{"formula": "BaCuN", "sg": "#15", "xc": "DFT-r2SCAN", "formation energy [eV per atom]": -0.49}
{"formula": "(110)-oriented BaAl₃Si surface", "sg": "#107", "xc": "DFT-PBEsol", "surface energy [J/m²]": 0.88}
{"formula": "chalcopyrite NaPN₂", "sg": "#122", "xc": "r²SCAN+rVV10", "bulk modulus [GPa]": 145}
{"formula": "Rh5Ga2Si", "sg": "Pbam", "xc": "DFT-r2SCAN", "volume [Å³ per atom]": 13.5}